First-principles data

[PET-OMAD-S (machine-learned potential)] ScHfPtZn in P4mm, no. 99: lowest optical-branch frequency at the BZ center (negative for an imaginary mode) = 89.59 cm⁻¹
[HISS] beta-Co2As2O7, at 5 GPa: lowest optical-branch frequency at the BZ center (negative for an imaginary mode) = -429.8 cm⁻¹
[r²SCAN] SnGe in P3m1, no. 156: lowest optical-branch frequency at the BZ center (negative for an imaginary mode) = 37.88 cm⁻¹
[r²SCAN] CuZnAs in P6_3mc, no. 186, +1.6% biaxial strain in the (11-20) plane: lowest optical-branch frequency at the BZ center (negative for an imaginary mode) = 37.88 cm⁻¹
[rVV10] NbTe2Br2 in P-1, no. 2, +4.5% biaxial strain in the (001) plane: lowest optical-branch frequency at the BZ center (negative for an imaginary mode) = 47.76 cm⁻¹
[DFT-LDA] Li2Hg2PSb in R3m, no. 160: lowest optical-branch frequency at the BZ center (negative for an imaginary mode) = 21.59 cm⁻¹
[GGA-PBEsol] WAu3 in Pmmm, no. 47: lowest optical-branch frequency at the BZ center (negative for an imaginary mode) = 56.19 cm⁻¹
[MACE-MPA-0 (machine-learned potential)] TiTaCr4 in F-43m, +2% biaxial strain in the (110) plane, other dimensions held: lowest optical-branch frequency at the BZ center (negative for an imaginary mode) = 109.9 cm⁻¹